| compound | case | functional | remark | result |
|---|---|---|---|---|
| zinc-blende GaAs | Ga on the As site adjacent to the H interstitial, charge 0, spin 1/2, about Cs symmetry, nucleus: Ga with 4 As at 2.45 to 2.46 Å, 6.08 Å from the atom with the most spin | r²SCAN on HSE06 geometries | - | Voronoi spin population of the atom 0.022 electrons |
| bare Mo(110) | band of the B-Cl stretch of Cl bonded to B and Mo (mixed with the symmetric Mo-B stretch of B bonded to two Cl and three Mo; one mode per cell) at the reacting site after the step BCl3 → BCl2* + Cl*, 1.1 nm² cell | rev-vdW-DF2 | the product may have lower forms | average length of the stretching bonds 1.852 angstrom |